Simulation summary

| Compound | Symmetry | Method | Result |
|---|---|---|---|
| CaOSeZn | P6₃mc, no. 186 | r2SCAN meta-GGA | electronic part of the relative permittivity (εel) 4.90; lowest optical phonon frequency at Γ 56 cm⁻¹; highest zone-centre vibrational frequency including the LO shift 602 cm⁻¹; mean wavenumber of the polar vibrational modes 188 cm⁻¹ |
| K₂O₆Si₂Zn | C222₁, no. 20 | r2SCAN meta-GGA | electronic part of the relative permittivity (εel) 2.56; lowest optical phonon frequency at Γ 41 cm⁻¹; highest zone-centre vibrational frequency including the LO shift 1078 cm⁻¹; mean wavenumber of the polar vibrational modes 88 cm⁻¹ |
| O₃ScY | Pnma, no. 62 | PBE0 | electronic part of the relative permittivity (εel) 4.05; lowest optical phonon frequency at Γ 97 cm⁻¹; highest zone-centre vibrational frequency including the LO shift 716 cm⁻¹ |
| O₃SrZn₂ | Pmn2₁, no. 31 | r2SCAN meta-GGA | electronic part of the relative permittivity (εel) 3.96; lowest optical phonon frequency at Γ 69 cm⁻¹; highest zone-centre vibrational frequency including the LO shift 621 cm⁻¹; mean wavenumber of the polar vibrational modes 239 cm⁻¹ |
| MoO₆Sc₂ | P321, no. 150 | r2SCAN meta-GGA | electronic part of the relative permittivity (εel) 5.39; lowest optical phonon frequency at Γ 40 cm⁻¹; highest zone-centre vibrational frequency including the LO shift 816 cm⁻¹; mean wavenumber of the polar vibrational modes 86 cm⁻¹; lowest principal static relative permittivity 38.2 |
| Ag₂MgS₄Si | I-42m, no. 121 | r2SCANh | electronic part of the relative permittivity (εel) 4.99; lowest optical phonon frequency at Γ 52 cm⁻¹; highest zone-centre vibrational frequency including the LO shift 554 cm⁻¹ |
| BaO₆Ta₂ | Pbam, no. 55 | HSE06 hybrid DFT | electronic part of the relative permittivity (εel) 4.23; lowest optical phonon frequency at Γ 48 cm⁻¹; highest zone-centre vibrational frequency including the LO shift 864 cm⁻¹ |
| B₂K₃O₆Sc | Pnnm, no. 58 | r2SCAN0 | electronic part of the relative permittivity (εel) 2.67; lowest optical phonon frequency at Γ 54 cm⁻¹; highest zone-centre vibrational frequency including the LO shift 1378 cm⁻¹ |
| Bi2CoMnO6 | C2/c | PBEsol+U, on the structure from r2SCAN+U | electronic part of the relative permittivity (εel) 9.32 |
| LuMoO4 | C2/c | HSE06, on the structure from r2SCAN+U | electronic part of the relative permittivity (εel) 4.78 |
| Al₂MgN₄Si | I-42m, no. 121 | r2SCAN meta-GGA | electronic part of the relative permittivity (εel) 4.22; lowest optical phonon frequency at Γ 338 cm⁻¹; highest zone-centre vibrational frequency including the LO shift 967 cm⁻¹ |
| Mn3WO6 | R-3 | HSE06, on the structure from r2SCAN+U | electronic part of the relative permittivity (εel) 4.75 |